{"formula": "dried amorphous SiO2 surface with strained, exposed Si and a free OH density of 1.4 nm⁻²", "case": "Cl atom (in Cl3Hf; bonded to Hf; one of 3 alike) of reacted HfCl4 (split into Cl3Hf (on O) and Cl (on Si)), adsorbate coverage of 0.69 per nm²", "xc": "PBEsol ΔSCF on r2SCAN+rVV10 geometries", "remark": "its lab check passed, but had no case like this; one small patch, and a learned potential made the glass; the surface is metastable, as it has a lower form; other products may be lower", "Cl 2p3/2 XPS binding energy referred to the vacuum level of the surface before adsorption and calibrated to a single measured peak [eV]": 205.38}
{"formula": "Cl-covered Si(100)-p(2×1) with all dimers doubly occupied (one Cl per dimer Si)", "case": "surface Cl atom (bonded to Hf of the adsorbate; 2.7 Å above the adsorbate-free surface's top heavy atom) beside reacted HfBr4 (split into Br3ClHf (with Cl from the slab, with no bond to the surface) and Br (on Si)), adsorbate coverage of 0.85 per nm²", "xc": "r2SCAN ΔSCF on r2SCAN+rVV10 geometries", "remark": "its lab check passed, but had no case like this; other products may be lower", "Cl 2p3/2 XPS binding energy referred to the vacuum level of the surface before adsorption and calibrated to a single measured peak [eV]": 204.79}